Computed values

Zn at the Σ17 (530)[001] symmetric tilt grain boundary in bcc Mo, 1.15 solute atoms per nm² by DFT-PBEsol (remark: the same calculation in r2SCAN missed its lab check) -> segregation energy from its most stable site in bulk Mo (negative if bound) (most stable site) -0.43 eV
gas-phase dissociation MoO2EtCl → MoO2Cl + C2H5 by CCSD(T)//ωB97X-D3(BJ) (remark: not checked against measurements; some of this molecule's thresholds have a large triples correction) -> bond dissociation energy at 0 K 2.88 eV
zinc-blende GaAs (F-43m), Co on Ga's site, charge -1, 3 unpaired electrons by DFT-r2SCAN -> displacement of Co from the lattice site 0.01 Å
the gas-phase reaction Si(nPr)(OMe)3 + NH3 → Si(nPr)(NH2)(OMe)2 + MeOH by r2SCAN-D4//PBE0-D3(BJ) (remark: not checked against measurements; the barrier from the reactants' complex may be much higher) -> activation enthalpy at 298 K (one step, from separated reactants) 110.1 kJ/mol